RPBE//rev-vdW-DF2 gives *CH3CCHC(CH2)O + *O → *CH2CCHC(CH2)O + *OH on Mo(110) (remark: not checked against measurements) a reaction energy for separately adsorbed reactants and products of 1.01 eV.